SevenNet-l3i5+D3(BJ) (machine-learned potential) run on In6Ga4As5P3Sb2 (Cm, no. 8) finished: aggregate compressional wave velocity VP = 4.039 km/s, polycrystalline transverse sound velocity = 2.071 km/s, elastic Debye temperature θD = 231.8 K
DFT (r2SCAN) run on FePd3Ni2 (P2/m, no. 10) finished: aggregate compressional wave velocity VP = 5.320 km/s, polycrystalline transverse sound velocity = 2.742 km/s, elastic Debye temperature θD = 387.3 K
MACE-MPA-0+D3(BJ) (machine-learned potential) run on InAl2GaP3Sb (Pm, no. 6) finished: aggregate compressional wave velocity VP = 5.480 km/s, polycrystalline transverse sound velocity = 2.844 km/s, elastic Debye temperature θD = 331.0 K
DFT (r2SCAN) run on Ni3AgCu4 (Pmm2, no. 25) finished: aggregate compressional wave velocity VP = 5.168 km/s, polycrystalline transverse sound velocity = 2.578 km/s, elastic Debye temperature θD = 378.4 K
DFT (r2SCAN) run on Ta3Pd (Pm-3n) finished: aggregate compressional wave velocity VP = 4.715 km/s, polycrystalline transverse sound velocity = 2.463 km/s, elastic Debye temperature θD = 317.4 K
DFT-PBEsol run on Pt6Al7InSi (P1, no. 1) finished: aggregate compressional wave velocity VP = 5.052 km/s, polycrystalline transverse sound velocity = 2.680 km/s, elastic Debye temperature θD = 352.4 K
SevenNet-0 (machine-learned potential) run on body-centered cubic molybdenum finished: aggregate compressional wave velocity VP = 5.219 km/s, polycrystalline transverse sound velocity = 1.262 km/s, elastic Debye temperature θD = 170.7 K; vs experiment: longitudinal speed of sound 6.48 km/s, transverse speed of sound 3.569 km/s (cubic, 0 K), Debye temperature 460 K (bcc)
DFT-PBEsol run on half-Heusler HfRhAs (F-43m) finished: aggregate compressional wave velocity VP = 4.791 km/s, polycrystalline transverse sound velocity = 2.367 km/s, elastic Debye temperature θD = 301.6 K
DFT-PBEsol run on PtCo3 (Fmmm, no. 69) finished: aggregate compressional wave velocity VP = 5.433 km/s, polycrystalline transverse sound velocity = 2.872 km/s, elastic Debye temperature θD = 420.7 K
DFT-PBEsol run on Li4Si2SeS5 (Cm, no. 8) finished: aggregate compressional wave velocity VP = 5.092 km/s, polycrystalline transverse sound velocity = 2.650 km/s, elastic Debye temperature θD = 326.2 K
DFT (r2SCAN) run on MnFe2Ge (F-43m, no. 216) (remark: doubtful) finished: aggregate compressional wave velocity VP = 4.727 km/s, polycrystalline transverse sound velocity = 1.987 km/s, elastic Debye temperature θD = 287.3 K
DFT-PBEsol run on La2BiSbO4Te2 (Amm2, no. 38) finished: aggregate compressional wave velocity VP = 3.950 km/s, polycrystalline transverse sound velocity = 2.130 km/s, elastic Debye temperature θD = 260.3 K